## diamond-cubic Ge (Fd-3m), Nb on Ge's site, charge +1, Nb relaxed off the site, like an interstitial beside a vacancy
r2SCAN results
remark: rough, as its electronic state depends on the k-points
6th shortest Nb···Ge contact distance among Ge atoms adjacent to Nb or to its initial position: 2.66 angstrom
k_stretch(Nb–Ge) for the 6th closest Ge to Nb among those adjacent to it or to its initial site: 4.9 eV/Å²
7th shortest Nb···Ge contact distance among Ge atoms adjacent to Nb or to its initial position: 3.04 angstrom
k_stretch(Nb–Ge) for the 7th closest Ge to Nb among those adjacent to it or to its initial site: 1.6 eV/Å²
distance r(Nb–Ge) to the 8th–9th closest Ge (counting the neighbours of Nb and those of its starting position): 3.06 angstrom
Nb–Ge bond-stretching force constant (8th to 9th closest Ge atoms among the neighbours of Nb and of its original site): 1.4 eV/Å²